Simulation summary

[DFT (LDA)] CaTiO3 (perovskite, 8 f.u. cell, 1 Na in place of Ca, 1 Nb in place of Ti), single SQS realization, relaxed to zero stress then held at constant strain, P1 symmetry, a ≤ b ≤ c in the pseudocubic frame, monodomain state at 0 K (remark: the same calculation in r2SCAN+rVV10 missed its lab check; the perovskite cell's tilts and polarity may come from its cation order; the cell is polar, so this may be a frozen ferroelectric's response; r2SCAN+rVV10 overestimates undoped CaTiO3's permittivity): b-axis large-signal dielectric constant κ for a ±1 MV/cm field swing = 136, induced polarization along b at 1 MV/cm (stiffer sense) = 11.49 μC cm⁻², ESD at 1 MV/cm along b (stiffer bias polarity) = 4.72 J/cm³, induced polarization ΔP at E = 1 MV/cm in the more polarizable sense of b = 12.48 μC cm⁻², stored energy density at 1 MV/cm along the b axis for the softer field polarity = 5.08 J/cm³
[r2SCAN+rVV10 with PBEsol's Born charges and ε∞] NaCl-type MgO–ZnO superlattice with (001) orientation, superlattice of 3 and 1 alternating cation planes, stress-free, P4/mmm, pseudocubic a ≤ b, clamped single domain at 0 K (remark: not checked against measurements; r2SCAN+rVV10 misses the rise in permittivity seen in real (Be,Mg)O films): mean out-of-plane relative permittivity over a field sweep of ±1 MV cm⁻¹ = 11.5, out-of-plane ΔP at E = 1 MV/cm = 0.93 μC cm⁻², stored energy density ∫E dP from 0 to 1 MV/cm normal to the layers = 0.47 J/cm³